PBEsol run on KMg4SbBi2 (P4/mmm) finished: B0 = 24 GPa